Calculated properties

| formula | symmetry | system | functional | remark | result |
|---|---|---|---|---|---|
| GaMg3N3 | No. 123 | - | PBEsol | - | lowest ω_opt(Γ) (< 0 if imaginary) 130.9 cm-1 |
| Ga2Al2ScN5 | No. 160 | - | MACE-MPA-0 (machine-learned potential) | - | lowest ω_opt(Γ) (< 0 if imaginary) 61.72 cm-1 |
| Rh4TiAg3 | No. 123 | - | PET-OMAD-S (machine-learned potential) | - | lowest ω_opt(Γ) (< 0 if imaginary) 97.94 cm-1 |
| chalcopyrite SnCdAs2 | - | - | PET-OMat-S (machine-learned potential) | - | lowest ω_opt(Γ) (< 0 if imaginary) 30.98 cm-1 |
| Bi6Ga5In | No. 156 | at a pressure of 4 GPa | PBEsol | - | lowest ω_opt(Γ) (< 0 if imaginary) 12.63 cm-1 |
| Al4Fe5Si | No. 123 | (110) biaxial strain, ε = +3% | PET-OMat-S (machine-learned potential) | - | lowest ω_opt(Γ) (< 0 if imaginary) 85.52 cm-1 |
| Zn5Fe | No. 155 | - | SevenNet-l3i5 (machine-learned potential) | not the ground state | lowest ω_opt(Γ) (< 0 if imaginary) 85.93 cm-1 |
| WHfSi2C4 | No. 156 | - | r2SCAN | - | lowest ω_opt(Γ) (< 0 if imaginary) 58.52 cm-1 |
| CaO | - | (111) biaxial strain, ε = -2% | r2SCAN | - | lowest ω_opt(Γ) (< 0 if imaginary) 310.3 cm-1 |
| V2WC2 | No. 166 | using the TiV2C2 cell parameters | SevenNet-l3i5 (machine-learned potential) | - | lowest ω_opt(Γ) (< 0 if imaginary) 55.63 cm-1 |
| BiYMn2O6 | No. 146 | using the Mg2YBiO6 cell parameters | PBEsol | - | lowest ω_opt(Γ) (< 0 if imaginary) 107.7 cm-1 |
| GaPtYCa | No. 38 | - | HSE06 | - | lowest ω_opt(Γ) (< 0 if imaginary) 90.96 cm-1 |
| Ba4N2HI | No. 166 | - | r2SCAN+D3(BJ)-ATM | - | lowest ω_opt(Γ) (< 0 if imaginary) 25.61 cm-1; average high-frequency dielectric constant 5.748; long-wavelength refractive index n_∞ averaged over polarisation directions 2.397 |
| Sc2LaH3At6 | No. 8 | - | PET-MAD-S 1.6+D3(BJ) (machine-learned potential) | - | lowest ω_opt(Γ) (< 0 if imaginary) 47.13 cm-1 |
| GaZn3Sr | No. 107 | - | MACE-MPA-0 (machine-learned potential) | - | lowest ω_opt(Γ) (< 0 if imaginary) 57.04 cm-1 |
| AuS2I | No. 20 | - | HSE06+D3 | - | lowest ω_opt(Γ) (< 0 if imaginary) 27.43 cm-1 |
| InAuSc2 | No. 123 | at a pressure of 2 GPa | PBEsol | - | lowest ω_opt(Γ) (< 0 if imaginary) 78.73 cm-1 |
| CuMgBa | No. 187 | - | r2SCAN | - | lowest ω_opt(Γ) (< 0 if imaginary) 69.57 cm-1 |
| Ga2In2Ba | No. 139 | at a pressure of 2 GPa | HSE06 | - | lowest ω_opt(Γ) (< 0 if imaginary) 27.81 cm-1 |
| IrSrNaH6 | No. 216 | - | SevenNet-l3i5 (machine-learned potential) | - | lowest ω_opt(Γ) (< 0 if imaginary) 109.2 cm-1 |
| Zn4CdMgTe6 | No. 156 | - | r2SCAN | - | lowest ω_opt(Γ) (< 0 if imaginary) 21.88 cm-1 |
| CoPt4 | I4/m | - | r2SCAN | - | lowest ω_opt(Γ) (< 0 if imaginary) 103.2 cm-1 |
| Mo3Co | Pm-3n | on the lattice of Mo3Al | HSE06 | doubtful | lowest ω_opt(Γ) (< 0 if imaginary) -231.1 cm-1 |
| L10 PtV | - | (100) biaxial strain, ε = +4.5% | PET-OMat-S (machine-learned potential) | - | lowest ω_opt(Γ) (< 0 if imaginary) 122.9 cm-1 |
| Ir2SrSi2 | No. 139 | - | PET-OMAD-S (machine-learned potential) | - | lowest ω_opt(Γ) (< 0 if imaginary) 130.6 cm-1 |
| SnNa2TeO6 | No. 146 | -1% [0001] uniaxial strain | r2SCAN | - | lowest ω_opt(Γ) (< 0 if imaginary) 146.9 cm-1; average high-frequency dielectric constant 3.110; long-wavelength refractive index n_∞ averaged over polarisation directions 1.764; birefringence (n_e − n_o) -0.199 |
| cubic Cu3N | - | +1.5% [111] uniaxial strain | HSE06 | - | lowest ω_opt(Γ) (< 0 if imaginary) 101.2 cm-1 |
| Hg3Cd2Te5 | No. 160 | (0001) biaxial strain, ε = -2% | r2SCAN | - | lowest ω_opt(Γ) (< 0 if imaginary) 15.92 cm-1 |
| CaB2SiO6 | No. 148 | - | HSE06 | - | lowest ω_opt(Γ) (< 0 if imaginary) 192.6 cm-1 |
| Zr3Mg | No. 139 | - | PBEsol | - | lowest ω_opt(Γ) (< 0 if imaginary) 108.4 cm-1 |
| InCuNi2 | No. 139 | - | HSE12 | - | lowest ω_opt(Γ) (< 0 if imaginary) 149.6 cm-1 |
| KNa4H5 | No. 166 | - | PET-OMAD-S (machine-learned potential) | - | lowest ω_opt(Γ) (< 0 if imaginary) 68.60 cm-1 |